- Ni2In-type CaH2 [P63/mmc]: DFT-r2SCAN electron effective mass m* 0.54 m_e
- monoclinic CeLa2Rb3Te6 [C2/m, No. 12]: r²SCAN+rVV10 spacing between the uppermost valence band and the next one of like spin 0.82 eV, energy separation between the spin-up and spin-down valence-band maxima 0.79 eV
- rhombohedral AuGeP [R3m, No. 160]: DFT-r2SCAN V_zz(Ge) -11.8 ×10²¹ V/m², Ge quadrupolar asymmetry parameter η_Q 0.00, abs(C_Q) for Ge 55.9 MHz, frequency of the uppermost Ge NQR line 9.32 MHz, V_zz(P) -2.74 ×10²¹ V/m², P quadrupolar asymmetry parameter η_Q 0.00
- triclinic C22H14O3 [P-1, No. 2]: DFT-HSE06 theoretical E_g 3.74 eV
- tetragonal BePt4Co [P4/mmm, No. 123]: DFT-r2SCAN formation energy per atom -0.37 eV atom⁻¹
- orthorhombic Zn3Ti [Pmmn, No. 59]: DFT-r2SCAN ω_p 3.17 eV, root mean square (RMS) electron velocity on the Fermi surface 3.16 ×10⁵ m/s, figure of merit ρ_0λ 16.7 ×10⁻¹⁶ Ω m², smallest principal plasma frequency 2.76 eV, largest principal plasma frequency 3.43 eV, resistivity–mean free path product along the best axis 15.4 ×10⁻¹⁶ Ω m²
- orthorhombic W3VNb4 [Pmmn, No. 59]: DFT-r2SCAN mean Bader atomic volume of niobium 16.1 Å^3, mean Bader atomic volume of vanadium 11.6 Å^3, mean Bader atomic volume of tungsten 18.8 Å^3
- monoclinic ZnCuF5 [C2/c, No. 15]: DFT-r2SCAN electron DOS effective mass 4.6 m_e, conduction-band effective DOS at 300 K 2.5e+20 cm^-3, gap to the next-higher conduction band in the same spin channel 0.03 eV, effective mass (holes) 2.2 m_e, m*_DOS,h 4.7 m_e, N_v at 300 K 2.5e+20 cm^-3